the gas-phase oxidative addition Ir(MeCp) + SiHCl3 → IrH(SiCl3)(MeCp)
functional: r²SCAN-D4//ωB97X-D3(BJ)
remark: the same calculation in ωB97M-V missed its lab check on transition metals' reaction enthalpies; strong spin-orbit coupling is left out; an atom bridges the metal and another atom in the product
enthalpy change from reactants to products at 298 K: -363.5 kJ mol⁻¹

alpha-cristobalite SiO2 (101) surface carrying 4.9 × 10¹⁴ single silanols/cm², band of the bend of CH bonded to two C and Zr (the 2nd highest in wavenumber of 6 such; one mode per cell) at the reacting site after the step O-SiMe3* + ZrCp(NMe2)3 → O-Zr(C5H5)(NMe2)2* + SiMe3(NMe2) (earlier: SiMe3(NMe2) binds at O-H and loses NMe2 as HNMe2), 1.6 nm² per periodic cell
functional: rev-vdW-DF2
remark: such values missed their lab check in r2SCAN+rVV10; the product may have lower forms
harmonic frequency ω: 1253 cm-1

gaseous BBr3(NHMe2)⁺, doublet, cation of: tribromo(dimethylamine)boron
functional: ωB97X-D3(BJ)
maximum Hirshfeld atomic spin population for Br: 0.49
Hirshfeld spin population on the dimethylamine ligand: 0.01

gaseous SeMe(NEt2), name: (diethylamido)(methyl)selenium
functional: binary-encounter-Bethe (BEB) theory on Hartree-Fock orbitals with an ωB97M-V threshold
remark: not checked against measurements
electron energy at the ionization cross section maximum: 72 eV

molybdenum phosphide MoP (P-6m2, No. 187), Mg in solid solution, chemical potentials bounded by the elemental phases or spontaneous vacancy formation, competing compounds not considered
functional: PBEsol on r²SCAN geometries
remark: not checked against measurements
equilibrium activation energy for diffusion by the interstitial mechanism, relative to its most stable site (Mo-rich limit): 5.18 eV
equilibrium activation energy for diffusion by the interstitial mechanism, relative to its most stable site (P-rich limit): 6.70 eV

zinc-blende GaAs, Ti interstitial, charge +2, spin 1, about C3v symmetry, nucleus: Ga with 4 As at 2.44 to 2.49 Å, 4.7 Å from the atom with the most spin, mean of 6 alike
functional: HSE
net spin within the atom's Voronoi cell: 0.004 electrons
s-orbital spin population in the atom's PAW sphere: 0.001 electrons
p contribution to the site's PAW-sphere spin magnetisation: 0.002 electrons

ferroelectric orthorhombic HfO2, O-site N next to Hf-site Sc, charge +1, spin 1/2, on the O site with 3 Hf at a mean 2.10 Å, about C1 symmetry, nucleus: O with 3 Hf at 2.04 to 2.13 Å, 2.56 Å from the atom with the most spin
functional: PBEsol on HSE06 geometries
remark: the electron may be partly the host's own
isotropic hyperfine parameter a for ¹⁷O: -8.33 MHz
anisotropic ¹⁷O hyperfine coupling constant b (A∥ = a + 2b): -6.60 MHz
¹⁷O quadrupole coupling constant: 1.47 MHz
net spin within the atom's Voronoi cell: 0.042 electrons

a regular O atom (as a self-trapping site) near the interface of amorphous Al2O3 on amorphous InGa3Zn2O8, 1.9 Å into the amorphous Al2O3 from interface 2, at a site bonded to 2 Al
functional: HSE
remark: one site in one model; the glass itself may hold the carrier; this method missed its lab check; includes rebonding
vertical CTL (+1 → 0) referenced to the VBM of a-InGa3Zn2O8: 2.77 eV
reorganization energy in the final charge state, q = +1 → 0: 1.91 eV
configuration-coordinate difference ΔQ between the +1 and 0 charge states: 4.5 amu^½ Å

Al (Fm-3m), kink in the A step (close-packed, with a square microfacet) on the (111) surface, unreconstructed, from the vicinal (9 7 13) surface with kinks 7.1 Å apart and terraces 9.5 Å wide, for the Al atom with 7 neighbours within 3.41 Å
functional: GGA-PBEsol
displacement Δz from the ideal bulk site along the outward normal of the vicinal surface: -0.06 Å
average change from bulk in the lengths of bonds to neighboring atoms: -1.4 %

cluster of 3 silver atoms on the molybdenum (110) surface with half a monolayer of oxygen ordered (2×1) in threefold hollow sites, lowest in energy among the heaped or upright isomers
functional: r²SCAN+rVV10
minimum Ag-Ag interatomic distance in the cluster: 2.66 Å
shortest distance to a surface Mo atom: 2.82 Å
net Bader charge of the cluster: -0.03 e
Σm_Hirshfeld over the cluster atoms (spin only): 0.0 μ_B
adhesion energy from a single-point free-cluster reference at the supported geometry (positive if bound): 4.19 eV

bare Co(0001) surface, C atom (in CH3; bonded to 3 H, and to 3 Co of the surface; one of 3 alike) of the adsorbed product of the step AlMe* → Al* + Me* (earlier: AlMe3 monomer dissociates at its bond to Me, then the fragment gives Me to the face), θ = 1.19 nm⁻²
functional: RPBE ΔSCF on r²SCAN+rVV10 geometries
remark: not checked against measurements; the product may have lower forms
C 1s CLS (reference: C bonded to 3 H and Al in TMAl gas, WF of the adsorbate-free surface added): -0.69 eV

beta-Ga2O3, Ga-site Mg next to O-site S, lowest-energy configuration for each charge state
functional: HSE
remark: the pair may not be bound; not checked against measurements
lowest principal value of the elastic dipole tensor for q = -1, EF = E_VBM (positive = expansive): 12.3 eV
intermediate principal value of the elastic dipole tensor (positive = expansive) for charge state -1, Fermi level at the VBM: 14.9 eV
largest elastic dipole eigenvalue at charge -1, Fermi energy at the valence-band maximum (positive if the lattice expands): 21.4 eV

amorphous mixed oxide of indium, gallium and zinc in the atomic proportions 4:1:1, 12 Zn atoms, defect-free quenched configuration #6
functional: r²SCAN with semicore states
remark: such values missed their lab check; a learned potential made the glass
absolute zinc-67 quadrupolar coupling C_Q averaged over all zinc atoms: 20.7 MHz
average absolute ⁶⁷Zn NQCC (C_Q) across the 9 sites bonded to 4 O atoms: 21.9 MHz
average absolute ⁶⁷Zn NQCC (C_Q) across the 3 sites bonded to 5 O atoms: 17.1 MHz

bare C54-TiSi2(001), surface Ti atom (bonded to 8 Si, and to N of the adsorbate; 0.1 Å above the adsorbate-free surface's top heavy atom; one of 2 alike) beside intact adsorbed Ti(NMe2)4, coverage 0.64 per nm²
functional: PBEsol ΔSCF on r²SCAN+rVV10 geometries
remark: its lab check passed, but had no case like this; the thin slab distorts; the surface is metastable, as it has a lower form; partly dissociated, with a bond stretched by over 18%; its calibration, in a metal, may not carry over
Ti 2p3/2 core-level binding energy (CLBE, Fermi-level reference, aligned to one measured peak): 454.12 eV

the reaction dmbd* → CH3C(CH)C(CH2)CH3* + H* on Al/Ru-terminated RuAl(110), dmbd: 2,3-dimethylbutadiene
functional: RPBE//rev-vdW-DF2
activation energy from the adsorbed reactant: 0.57 eV
ETS − E(gas-phase reactant): -0.19 eV

CH3CHCHC* → CH2CHCHC* + H* on Rh(100)
functional: rev-vdW-DF2
TS C···H distance (bond cleavage): 1.53 Å
abs(ν_imag) at the TS, rigid slab: 807 cm-1
q_Bader(ads) at the TS: -0.42 e
zero-point energy correction to the forward activation energy: -0.19 eV